Simulation summary

Sr2CuSi (11-20) in R3m, #160, 4.2 Å slab
functional: MS-B86bl
density of states within about 0.2 eV of the Fermi level: 0.654 states/eV per atom

RuO2 in C2/m, #12
functional: r²SCAN
density of states within about 0.2 eV of the Fermi level: 0.506 states/eV per atom

LuPtSn (10-10) in P-62m, #189, 19.1 Å slab
functional: r²SCAN+SOC
density of states within about 0.2 eV of the Fermi level: 0.407 states/eV per atom

Hf2CuZn6 (0001) in P-3m1, #164, 11.1 Å slab
functional: HSE12s
density of states within about 0.2 eV of the Fermi level: 0.695 states/eV per atom

MgSc2Sn2 (100) in P4/mbm, #127, 7.4 Å slab
functional: HSE06
density of states within about 0.2 eV of the Fermi level: 0.444 states/eV per atom

ordered ScTe0.5Se0.5 in P-6m2, #187
functional: rev-vdW-DF2
density of states within about 0.2 eV of the Fermi level: 0.735 states/eV per atom
mean Fermi velocity: 2.796 10⁵ m/s

InGa2N2As (100) in Imm2, #44, 6.9 Å slab
functional: r²SCAN+SOC
density of states within about 0.2 eV of the Fermi level: 0.044 states/eV per atom

Pt3AuZn4 in P4/mmm, (110) surface, 8.1 Å film
functional: r²SCAN+SOC
density of states within about 0.2 eV of the Fermi level: 0.364 states/eV per atom